Simulation summary

[r²SCAN+rVV10] Y5AgTe4 (space group I4/m, No. 87): absorption of a small sphere in water (400 to 700 nm) = 22 μm²/μm³, absorption of a small sphere in water (700 to 1350 nm) = 9.8 μm²/μm³
[r2SCAN] Cu2MgSn3S8 (space group R-3m): electrons per atom (filled shells, Cu 3d) = 9.7, band centre from the valence band top (filled shells, Cu 3d) = -1.38 eV, electrons per atom (filled shells, Sn 5s) = 1.2, band centre from the valence band top (filled shells, Sn 5s) = -8.21 eV, electrons per atom (filled shells, Sn 5p) = 2.0, electrons per atom (filled shells, S 3p) = 4.8
[r²SCAN+U] NaTl2PuI6 (space group R3, No. 146): magnetisation = 0.13 T
[r2SCAN] HfZn2Ga5 (space group C2/m): mean Bader basin volume (Hf) = 14.8 Å³, mean Bader basin volume (Zn) = 15.8 Å³, mean Bader basin volume (Ga) = 17.5 Å³
[r²SCAN+U] Cs2NpO2Br4 (space group C2/m, No. 12): electrons per atom (filled shells, Cs 5p) = 6.0, band centre from the valence band top (filled shells, Cs 5p) = -6.59 eV, electrons per atom (filled shells, Np 6d) = 1.8, band centre from the valence band top (filled shells, Np 6d) = -2.98 eV, electrons per atom (filled shells, Np 5f) = 3.8, band centre from the valence band top (filled shells, Np 5f) = -1.71 eV
[r2SCAN] Ta2BP (space group P63/mmc, No. 194) (remark: metallic, and in good metals electrons carry most of the heat): electronic thermal conductivity by Wiedemann Franz at 300 K = 39 W/(m K), bulk over shear modulus = 1.44, longitudinal sound speed = 6.10 km/s, transverse sound speed = 3.66 km/s, mean sound speed = 4.05 km/s, Debye temperature = 501 K, minimum lattice thermal conductivity = 1.3 W/(m K)
[r2SCAN] Zr3Rh2PtZn3 (space group P-62m, No. 189): field gradient Vzz (Zr) = -2.20 ×10²¹ V/m², field gradient's asymmetry (Zr) = 0.86, quadrupole coupling size (Zr) = 9.36 MHz, highest NQR line (Zr) = 2.54 MHz, field gradient Vzz (Rh) = 13.1 ×10²¹ V/m², field gradient's asymmetry (Rh) = 0.00
[r2SCAN] Nb2V3Ga (space group R-3m): reflectance (450 nm) = 55 %, reflectance (550 nm) = 60 %, reflectance (633 nm) = 63 %, reflectance (650 nm) = 62 %
[HSE06] Tl2YAcSe4 (space group P2/m, No. 10): calculated band gap = 1.92 eV
[r²SCAN shifted to the HSE06 gap] Li3RhO3 (space group R-3, No. 148): refractive index at 589 nm (across c) = 2.26, refractive index at 589 nm (along c) = 2.14
[r2SCAN] Y2RhIrGa (space group Imm2, No. 44): unscreened plasma energy of free electrons = 3.60 eV, least unscreened plasma energy over polarisations = 2.47 eV, lowest plasmon = 12.72 eV, sunlight absorbed by an opaque piece = 45 %, daylight through a 10 nm film = 35 %, width of hyperbolic range = 0.00 eV
[r2SCAN] Au2InGe (space group R-3m, No. 166): reflectance (450 nm) = 81 %, reflectance (550 nm) = 82 %, reflectance (633 nm) = 80 %, reflectance (650 nm) = 81 %